{"compound": "Sc3InN4", "space_group": "Pmmm", "system": "neutral N vacancy (site 1 of 3), 32-atom cell, from the pure elements", "method": "SCAN", "remark": "doubtful: it includes the strain energy of another functional's geometry", "energy of formation [eV]": 4.5}
{"compound": "(112̄0)-oriented MnBi surface", "space_group": "P6₃/mmc, no. 194", "system": "6.5 Å thick layer", "method": "DFT-PBE", "magnetic moment [μ_B/atom]": 1.8}
{"compound": "HfNbC2", "space_group": "R-3m", "system": "(10-10) surface, 5.5 Å film", "method": "DFT-PBEsol", "average nearest-neighbor distance ⟨dNN⟩ [angstrom]": 2.065, "slab thickness between the outermost nuclei [angstrom]": 4.374, "shortest nearest-neighbor distance [angstrom]": 1.967}
{"compound": "(110)-oriented MoRu surface", "space_group": "Pm3̄m, no. 221", "system": "13.2 Å thick layer", "method": "PET-OMat-S (machine-learned potential)", "remark": "doubtful: the cells may differ in a second way, such as a distortion that only some of them made, so their differences needn't come from the stated change", "surface energy per unit area [J/m^2]": 1.2}
{"compound": "Mg₄AlNbO₈", "space_group": "I4̄, no. 82", "system": "point defect Hᵢ[0], periodic cell with 28 atoms", "method": "SCAN", "total spin magnetic moment of the cell [Bohr magnetons]": 1, "maximum local spin moment [Bohr magnetons]": 0.681}
{"compound": "ordered ZrSi₁.₅Ge₂.₅", "space_group": "I4̄m2, no. 119", "method": "DFT-PBEsol", "E_form [eV/atom]": 0.3}
{"compound": "ordered GeAs₀.₅P₀.₅", "space_group": "Cm, no. 8", "system": "two-dimensional structure, 1L", "method": "DFT (LDA)", "remark": "doubtful: it includes the strain energy of another functional's geometry", "E_form [eV/atom]": 0.1}
{"compound": "r-BN", "space_group": "R3m", "system": "sheet, 3 layers", "method": "r2SCAN+rVV10", "remark": "doubtful", "conduction band minimum below the vacuum level [eV]": 1.0, "experiment": "BN (cubic, F-43m): electron affinity -0.3 eV"}